Simulation summary

Formula  System  Functional  Remark  Result
short-circuited capacitor of tetragonal P4mm KNbO₃(001) with VN(001) electrodes  17 cation planes thick, ending in KO, rock-salt VN strained to fit the film, abrupt single-domain model, polarity named as it started, planes counted from the interface that the polarization points away from  r²SCAN+rVV10  not checked against measurements; the film lost most of its polarization as it relaxed  out-of-plane polar shift between the cation and anion sublattices at cation layer 13 -0.10 Å; out-of-plane polar shift between the cation and anion sublattices at cation layer 14 -0.18 Å; out-of-plane polar shift between the cation and anion sublattices at cation layer 15 -0.16 Å; out-of-plane polar shift between the cation and anion sublattices at cation layer 16 -0.25 Å; out-of-plane polar shift between the cation and anion sublattices at cation layer 17 -0.50 Å
(001)-oriented ferroelectric PbTiO₃ film (P4mm) sandwiched between short-circuited ruthenium-terminated RuAl(001) electrodes  17-cation-layer film, TiO₂ termination, CsCl-structured RuAl strained to the film lattice, abrupt monodomain model, polarization pointing from the first layer to the last  r²SCAN+rVV10  not checked against measurements; the electrode is strained by up to 8.0%  out-of-plane polar shift between the cation and anion sublattices at cation layer 13 0.29 Å; out-of-plane polar shift between the cation and anion sublattices at cation layer 14 0.37 Å; out-of-plane polar shift between the cation and anion sublattices at cation layer 15 0.27 Å; out-of-plane polar shift between the cation and anion sublattices at cation layer 16 0.33 Å; out-of-plane polar shift between the cation and anion sublattices at cation layer 17 0.25 Å
short-circuited capacitor of tetragonal P4mm BaTiO₃(001) with TiC(001) electrodes  16 cation planes thick, ending in TiO2 below and BaO above, rock-salt TiC strained to fit the film, abrupt single-domain model, polarized away from the top interface, planes counted from the interface that the polarization points away from  r²SCAN+rVV10  not checked against measurements; the electrode is strained by up to 8.2%  out-of-plane polar shift between the cation and anion sublattices at cation layer 13 0.11 Å; out-of-plane polar shift between the cation and anion sublattices at cation layer 14 0.11 Å; out-of-plane polar shift between the cation and anion sublattices at cation layer 15 0.13 Å; out-of-plane polar shift between the cation and anion sublattices at cation layer 16 0.01 Å
(001)-oriented ferroelectric PbTiO₃ film (P4mm) sandwiched between short-circuited iridium-terminated IrAl(001) electrodes  16 cation planes thick, ending in TiO2 below and PbO above, CsCl-type IrAl strained to fit the film, abrupt single-domain model, polarized away from the top interface, planes counted from the interface that the polarization points away from  r²SCAN+rVV10  not checked against measurements; the electrode is strained by up to 8.3%  out-of-plane polar shift between the cation and anion sublattices at cation layer 13 0.38 Å; out-of-plane polar shift between the cation and anion sublattices at cation layer 14 0.29 Å; out-of-plane polar shift between the cation and anion sublattices at cation layer 15 0.32 Å; out-of-plane polar shift between the cation and anion sublattices at cation layer 16 0.31 Å
a shorted capacitor of tetragonal (P4mm) BaTiO3 (001) between Pt(001) electrodes  17 cation planes thick, ending in TiO2, at -3% biaxial strain, fcc Pt strained to fit the film, abrupt single-domain model, planes counted from the interface that the polarization points away from  r²SCAN+rVV10  not checked against measurements  out-of-plane polar shift between the cation and anion sublattices at cation layer 13 0.22 Å; out-of-plane polar shift between the cation and anion sublattices at cation layer 14 0.22 Å; out-of-plane polar shift between the cation and anion sublattices at cation layer 15 0.22 Å; out-of-plane polar shift between the cation and anion sublattices at cation layer 16 0.19 Å; out-of-plane polar shift between the cation and anion sublattices at cation layer 17 0.27 Å
a shorted capacitor of tetragonal (P4mm) KNbO3 (001) between Ag(001) electrodes  16 cation planes thick, ending in NbO2 below and KO above, fcc Ag strained to fit the film, abrupt single-domain model, polarized toward the top interface, planes counted from the interface that the polarization points away from  r²SCAN+rVV10  not checked against measurements  out-of-plane polar shift between the cation and anion sublattices at cation layer 13 0.20 Å; out-of-plane polar shift between the cation and anion sublattices at cation layer 14 0.15 Å; out-of-plane polar shift between the cation and anion sublattices at cation layer 15 0.20 Å; out-of-plane polar shift between the cation and anion sublattices at cation layer 16 0.04 Å